At the r2SCAN level, rhombohedral cesium tungsten bromide CsWBr₆ (space group #166) (+4.5% (0001) biaxial strain) (remark: without LO-TO splitting) shows a maximum zone-center phonon frequency (no LO-TO splitting) of 227 cm^-1.

According to PET-OMAD-S (machine-learned potential), ZrTaGa (space group Imma) (remark: without LO-TO splitting) has a maximum zone-center phonon frequency (no LO-TO splitting) of 278 cm^-1.

According to HSE12, cubic intermetallic Zr₆AgIn (space group #200) (remark: without LO-TO splitting) has a maximum zone-center phonon frequency (no LO-TO splitting) of 257 cm^-1.

According to PBEsol, tetragonal yttrium indium aluminum nitride YInAl₂N₄ (space group #82) (remark: without LO-TO splitting) has a maximum zone-center phonon frequency (no LO-TO splitting) of 673 cm^-1.